Simulation summary

## ordered Sn0.6Si0.3Ge0.1 (space group R3m), +1% [11-20] uniaxial strain
vdW-DF2 results
calculated energy band gap: 0.00 eV

## CuTi4C2Sb (space group P-6m2)
HSE06 results
calculated energy band gap: 0.00 eV

## Zn5MgS5Se (space group P3m1)
PBEsol results
atomic volume: 20.3 Å^3/atom

## WZr4 (space group I4/m), fixed Ta4W cell
PET-OMat-S (machine-learned potential) results
remark: without LO-TO splitting
highest phonon wavenumber at q = 0 (without LO–TO splitting): 225 cm^-1

## GaAl3N2Bi2 (space group Cmm2)
HSE06 results
E_form: -0.23 eV atom⁻¹

## Ag2CuSr3As3 (space group R32), at 2 GPa
r²SCAN results
remark: without LO-TO splitting
highest phonon wavenumber at q = 0 (without LO–TO splitting): 229 cm^-1

## Heusler AlCo2Ta
LDA results
remark: doubtful; without LO-TO splitting
highest phonon wavenumber at q = 0 (without LO–TO splitting): 328 cm^-1

## LaH2I (space group R-3m)
LDA results
calculated minimum vertical band gap: 2.421 eV

## AlOsMoLi (space group F-43m)
LDA results
remark: without LO-TO splitting
highest phonon wavenumber at q = 0 (without LO–TO splitting): 478 cm^-1

## Li2KAs (space group R3m)
PBEsol results
Hill-averaged shear modulus G_H: 11.71 GPa
Young's modulus (Voigt–Reuss–Hill average): 29.66 GPa
elastic modulus C11: 66.86 GPa
elastic modulus C12: 10.27 GPa
elastic modulus C13: 0.59 GPa

## SrPb4 (space group I4/mmm)
HSE06 results
DOS within ~0.2 eV of E_F: 0.282 states/eV per atom

## W3Ti2 (space group R-3m), ε_biax = +1% in the (0001) plane
MACE-MPA-0 (machine-learned potential) results
total energy per atom referenced to zero strain: 3.102 meV atom⁻¹
average in-plane stress (tensile positive): 3.082 GPa

## ZrScMg (space group P3m1)
PBEsol results
bulk resistivity at room temperature: 79.8 micro-ohm cm

## Cd4LaY (space group F-43m), on the lattice of Mg4LaY
PBEsol results
remark: without LO-TO splitting
highest phonon wavenumber at q = 0 (without LO–TO splitting): 150 cm^-1

## RbKCs2O4Cl2 (space group Cm)
r2SCAN+D4 results
remark: doubtful: the average over energy may be far from the value at the Fermi level itself, and can even change the other way
DOS within ~0.4 eV of E_F: 1.046 states/eV per atom

## ferroelectric LN, +2% biaxial strain parallel to (0001), zero out-of-plane strain
PBEsol results
static relative permittivity: 41.4
observed: unstrained LiNbO3 (R3c): static permittivity = 28 (single crystal, along polar axis)